formula & symmetry & theory & result \\
\hline
monoclinic C$_{19}$H$_{13}$IN$_2$O$_2$ & No. 4 & r2SCAN+rVV10 & E above hull 234 meV/atom; energy of cohesion 5.31 eV/atom; density 1.85 g cm⁻³; E$_{form}$ (SOC) -0.078 eV/atom \\
YCo9Si2 & I41/amd & r2SCAN & Y 4d PDOS per atom integrated over occupied states 2.2; Y 4d-band center vs. E$_F$ (occupied states) -2.74 eV; Co 3d PDOS per atom integrated over occupied states 7.8; Co 3d-band center vs. E$_F$ (occupied states) -2.57 eV; Si 3p PDOS per atom integrated over occupied states 3.2; Si 3p-band center vs. E$_F$ (occupied states) -4.78 eV \\
tetragonal Fe$_3$Co$_4$Zn & No. 123 & r2SCAN & Fe 3d PDOS per atom integrated over occupied states 6.7; Fe 3d-band center vs. E$_F$ (occupied states) -3.02 eV; Co 3d PDOS per atom integrated over occupied states 7.9; Co 3d-band center vs. E$_F$ (occupied states) -2.28 eV; Zn 3d PDOS per atom integrated over occupied states 9.9; Zn 3d-band center vs. E$_F$ (occupied states) -7.25 eV \\
rhombohedral YInSe$_3$ & No. 160 & r2SCAN+rVV10 & band gap pressure coefficient 114 meV/GPa; calculated band gap volume deformation potential -4.02 eV; calculated direct band gap deformation potential ∂E$_g$,dir/∂ln V -4.02 eV; bulk modulus (K) 35.4 GPa \\
triclinic C$_{14}$H$_{13}$NO$_6$Zn & No. 2 & r2SCAN+rVV10 & elastic stiffness C44 14.1 GPa; elastic stiffness C55 24.4 GPa; elastic stiffness C66 15.6 GPa; elastic stiffness C14 -3.2 GPa; elastic stiffness C15 17.8 GPa; elastic stiffness C16 -9.1 GPa \\
orthorhombic PbUF$_6$ & No. 67 & r2SCAN+U shifted to the HSE06 gap & n$_∞$ 1.66; electronic contribution to the dielectric constant 2.75; index of refraction at 589 nm 1.68; static electronic birefringence 0.009; birefringence Δn at 589 nm 0.010; V$_d$ 48 \\
monoclinic C$_{14}$H$_{13}$NO$_4$S & No. 4 & r2SCAN+rVV10 & E above hull 218 meV/atom; energy of cohesion 5.02 eV/atom; density 1.56 g cm⁻³ \\
rhombohedral KLaIn$_2$Br$_6$ & No. 146 & r2SCAN+rVV10 & mean atoms-in-molecules (AIM) charge on K 0.85 e; mean atoms-in-molecules (AIM) charge on La 2.01 e; mean atoms-in-molecules (AIM) charge on In 0.74 e; mean atoms-in-molecules (AIM) charge on Br -0.72 e \\